Crystal, Space group, Case, Functional, Remark, Spin-up minus spin-down electron count in the atom's Voronoi cell [electrons]
diamond cubic Si, "Fd-3m, #227", "Ca at an interstitial site, charge +1, spin 1/2, about C3v symmetry, nucleus: Si with 4 Si at 2.35 to 2.36 Å, 8.07 Å from the atom with the most spin, mean of 6 alike", PBEsol on HSE06 geometries, probably depends on the cell's size, 0.004